C3H7PO2 (P-1, No. 2) | DFT (LDA) | computed band-gap energy: 4.25 eV
SnTi2Cd2O8 (C2/m, No. 12) | DFT-HSE06 | computed band-gap energy: 4.18 eV